{"compound": "Ta₃In", "space_group": "P4/mmm, no. 123", "method": "PET-OMAD-S (machine-learned potential)", "elastic constant C44 [GPa]": 97.04, "Hill-averaged Poisson ratio": 0.305, "longitudinal sound speed in the polycrystalline material [km/s]": 4.147, "speed of sound (shear waves, polycrystal) [km/s]": 2.195, "elastic Debye temperature θD [K]": 276.7}
{"compound": "LaYRuPd", "space_group": "F4̄3m, no. 216", "method": "GGA-PBEsol", "elastic constant C44 [GPa]": 21.57, "directionally averaged bare plasma frequency [eV]": 3.438, "direction-averaged ρλ [10⁻¹⁶ Ω m²]": 16.35, "Hill-averaged Poisson ratio": 0.394, "longitudinal sound speed in the polycrystalline material [km/s]": 3.933, "speed of sound (shear waves, polycrystal) [km/s]": 1.644}
{"compound": "Lu4C2SbAs", "space_group": "P-6m2", "method": "PET-OMat-S (machine-learned potential)", "elastic constant C44 [GPa]": 56.73, "Hill-averaged Poisson ratio": 0.262, "longitudinal sound speed in the polycrystalline material [km/s]": 4.055, "speed of sound (shear waves, polycrystal) [km/s]": 2.304, "elastic Debye temperature θD [K]": 282.4}
{"compound": "YPdP", "space_group": "P63/mmc", "method": "WC", "elastic constant C44 [GPa]": 46.48, "Hill-averaged Poisson ratio": 0.322, "longitudinal sound speed in the polycrystalline material [km/s]": 5.332, "speed of sound (shear waves, polycrystal) [km/s]": 2.731, "elastic Debye temperature θD [K]": 344.6}
{"compound": "LaAuZnAl₂", "space_group": "I4̄m2, no. 119", "method": "PET-MAD-S 1.6 (machine-learned potential)", "elastic constant C44 [GPa]": 45.04, "Hill-averaged Poisson ratio": 0.309, "longitudinal sound speed in the polycrystalline material [km/s]": 4.293, "speed of sound (shear waves, polycrystal) [km/s]": 2.256, "elastic Debye temperature θD [K]": 275.5}
{"compound": "stannite Cu2HgGeTe4", "space_group": "I-42m", "method": "PET-OMAD-S (machine-learned potential)", "elastic constant C44 [GPa]": 24.84, "Hill-averaged Poisson ratio": 0.342, "longitudinal sound speed in the polycrystalline material [km/s]": 3.357, "speed of sound (shear waves, polycrystal) [km/s]": 1.644, "elastic Debye temperature θD [K]": 180.7}
{"compound": "TaPd₂", "space_group": "I4/mmm, no. 139", "method": "MACE-MPA-0 (machine-learned potential)", "elastic constant C44 [GPa]": 95.92, "Hill-averaged Poisson ratio": 0.355}
{"compound": "TaTi₂Mo₅", "space_group": "I4/mmm, no. 139", "method": "PET-OMAD-S (machine-learned potential)", "elastic constant C44 [GPa]": 33.35, "Hill-averaged Poisson ratio": 0.390, "longitudinal sound speed in the polycrystalline material [km/s]": 5.032, "speed of sound (shear waves, polycrystal) [km/s]": 2.135, "elastic Debye temperature θD [K]": 287.9}